Simulation summary

At the r²SCAN level, the (010) surface of CaGa4 (C2/m) (12.1 Å film) shows an average nearest-neighbor distance of 2.619 Å, a slab thickness between the outermost nuclei of 11.65 Å and a shortest interatomic contact of 2.411 Å.
At the HSEsol level, the (010) surface plane of orthorhombic La3NiPt2Sn2Zn (Amm2) (d_slab = 19.4 Å) (remark: doubtful: it includes the strain energy of another functional's geometry) shows a surface energy γ of 1.16 J m⁻².
At the r2SCAN+rVV10 level, the (110) surface plane of Ga-III (d_slab = 10.0 Å) (remark: doubtful) shows an electronic DOS in a window of about ±0.2 eV centered on the Fermi energy of 0.502 states/eV per atom.
According to HSE06, the (100) surface of AcOBr (P4/nmm) (8.5 Å film) has a surface energy γ of 0.61 J m⁻².
At the HSE06 level, cubic BiO6SnSr2 (Fm-3m) (remark: doubtful: it includes the strain energy of another functional's geometry) shows an E_f of -1.95 eV atom⁻¹.
According to PET-OMAD-S (machine-learned potential), the (101) surface plane of tetragonal CaPRu (P4/nmm) (d_slab = 10.4 Å) (remark: doubtful: the cells may differ in a second way, such as a distortion that only some of them made, so their differences needn't come from the stated change) has a surface energy γ of 1.19 J m⁻².
According to HSE06, the (100) surface plane of tetragonal CrN5Nb4 (I4/m) (d_slab = 3.4 Å) (remark: doubtful) has a magnetization M of 0.30 Bohr magnetons per atom.
At the HSE06 level, the (100) surface plane of tetragonal Ge2Ir2La (P4/nmm) (d_slab = 4.3 Å) shows an electronic DOS in a window of about ±0.2 eV centered on the Fermi energy of 0.312 states/eV per atom.
According to HSE06, orthorhombic CdPb3SSeTe2 (Fmmm) has a computed band gap of 0.74 eV.
According to PBEsol, the (110) surface plane of cubic PbPo (Fm-3m) (d_slab = 9.3 Å) has a VBM depth below vacuum of 4.54 eV.
At the SOGGA11 level, cobalt-site nickel in cubic AlCo4Sc (F-43m) (on 1 of 16 sublattice sites) shows an electronic DOS in a window of about ±0.4 eV centered on the Fermi energy of 1.271 states/eV per atom, a spin polarization near the Fermi level of -35.13 %, a cell spin magnetic moment of 10.43 Bohr magnetons and a largest on-site spin moment of 0.803 Bohr magnetons.
According to rev-vdW-DF2, mercury-site niobium in cinnabar-type HgSe (on 1 of 12 sublattice sites) has an energy of substitution of 0.28 eV.